Computed values

Formula, Space group, Theory, Result
Nb3Ag, "P4/mmm, no. 123", r²SCAN+rVV10, B_0 164 GPa
Cd3SiP2S2, "P-4m2, no. 115", DFT (r2SCAN), enthalpy of formation -0.47 eV per atom